DFT results

HfCuSn in P6$_{3}$mc by DFT (PBEsol) => formation enthalpy -0.3 eV atom⁻¹
GaAlTe2Se in Cc by r2SCAN meta-GGA => formation enthalpy -0.6 eV atom⁻¹
Ag$_{4}$Cu$_{2}$Ga in I4/mmm by PET-OMat-S (machine-learned potential) => formation enthalpy 0.1 eV atom⁻¹
Zr2RhGe in P21/m by HSE06 hybrid DFT => formation enthalpy -0.9 eV atom⁻¹
Na$_{2}$TaNb$_{5}$O$_{16}$ in P1 by r2SCAN meta-GGA => formation enthalpy -2.9 eV atom⁻¹
CuNiSb in P4/nmm by PET-OMat-S (machine-learned potential) => formation enthalpy -0.1 eV atom⁻¹
SrMgGa$_{2}$Al in I$\bar{4}$m2 by PBEsol+D3(BJ) => formation enthalpy -0.4 eV atom⁻¹
NaCuAl$_{2}$O$_{4}$ in R$\bar{3}$m, 2/2 SL by r2SCAN meta-GGA => formation enthalpy -2.5 eV atom⁻¹
Au$_{2}$GeSb in R3m by HSE06 hybrid DFT => formation enthalpy 0.1 eV atom⁻¹
Hf$_{4}$Ir$_{4}$Bi$_{3}$Sb in P$\bar{4}$3m by r2SCAN+rVV10 => formation enthalpy -0.8 eV atom⁻¹
Au$_{2}$Pd$_{2}$SnSb in I4mm by DFT-LDA (remark: doubtful: it includes the strain energy of another functional's geometry) => formation enthalpy -0.3 eV atom⁻¹
Mo$_{4}$CoSi in I422 by HSE06 hybrid DFT (remark: doubtful: it includes the strain energy of another functional's geometry) => formation enthalpy 0.0 eV atom⁻¹
MgSc$_{2}$SiO$_{6}$ in R$\bar{3}$ by HSE06 hybrid DFT (remark: doubtful: it includes the strain energy of another functional's geometry) => formation enthalpy -3.2 eV atom⁻¹
KHgBiF6 in P-6 by vdW-DF3-opt1 => formation enthalpy -2.3 eV atom⁻¹
Ag2HgGeS4 in I-42m by PBEsol+D3(BJ) (remark: doubtful: it includes the strain energy of another functional's geometry) => formation enthalpy -0.3 eV atom⁻¹
IrRhZnSi in F$\bar{4}$3m by DFT (PBEsol) => formation enthalpy -0.6 eV atom⁻¹
InAlBP3 in P3m1 by HSE06 hybrid DFT => formation enthalpy -0.2 eV atom⁻¹
BaSrZnMoO$_{6}$ in F$\bar{4}$3m by HSE06 hybrid DFT => formation enthalpy -2.4 eV atom⁻¹
Sr$_{4}$SbAs in Cmcm by r2SCAN meta-GGA => formation enthalpy -1.0 eV atom⁻¹
SrCaGa in P4/nmm by HSE06 hybrid DFT => formation enthalpy -0.3 eV atom⁻¹
Ca2Ir3Si in R-3m by SG4 => formation enthalpy -0.6 eV atom⁻¹
V2WTa2 in R-3m by r2SCAN meta-GGA => formation enthalpy 0.0 eV atom⁻¹
Ti2LiSb3 in P-4m2 by DFT (PBEsol) => formation enthalpy -0.4 eV atom⁻¹
Zr$_{4}$AuCu in I422 by LAK (remark: doubtful: it includes the strain energy of another functional's geometry) => formation enthalpy -0.2 eV atom⁻¹
LaTaO$_{4}$ in C2/c by DFT (PBEsol) => formation enthalpy -3.3 eV atom⁻¹
NbNiCu$_{2}$ in P4mm by r2SCAN meta-GGA => formation enthalpy 0.0 eV atom⁻¹
IrRuCu$_{2}$Al$_{4}$ in Cmm2 by WC (remark: doubtful: it includes the strain energy of another functional's geometry) => formation enthalpy -0.6 eV atom⁻¹
PbHg2ZnTeS3 in Pmm2 by PET-MAD-S 1.6+D3(BJ) (machine-learned potential) => formation enthalpy -0.4 eV atom⁻¹
SeO$_{2}$ in P4$_{2}$/mbc by DFT-LDA (remark: doubtful: it includes the strain energy of another functional's geometry) => formation enthalpy -0.9 eV atom⁻¹; vs observed: formation enthalpy = -225.35 kJ/mol (298 K)
GaB$_{2}$NSb$_{2}$ in P3m1 by HSE06 hybrid DFT (remark: doubtful: it includes the strain energy of another functional's geometry) => formation enthalpy 0.2 eV atom⁻¹
Cs$_{4}$SnPb$_{3}$Sb$_{4}$ in P3m1 by DFT (PBEsol) => formation enthalpy -0.3 eV atom⁻¹
GaAsO3 in R3m by HSE06 hybrid DFT => formation enthalpy -1.5 eV atom⁻¹